Simulation summary

crystal; symmetry; theory; lowest optical phonon at the zone centre (negative if imaginary) [cm⁻¹]
Y2Li2In; P4/mbm; PBEsol; 56.00
Ag₂MnSn; Fm3̄m, cubic; PET-OMat-S (machine-learned potential); 95.27